Simulation summary

r²SCAN gives an O atom (bonded to 1 In, 1 Ga and 1 Zn; 3.09 Å from the defect) at an O vacancy holding two H (charge +2; as one H on metal and a hydroxyl; the missing O was bonded to 2 In and 1 Zn; nearest metals In at 2.0 Å, In at 2.3 Å, Zn at 2.7 Å, Ga at 3.4 Å and Ga at 3.6 Å) in InGaZnO4 (amorphous) (remark: such values missed their lab check; a learned potential made the glass; the structure isn't a minimum in HSE06) a ¹⁷O quadrupole coupling constant (C_Q) of 5.10 MHz and a η (EFG) of 0.52.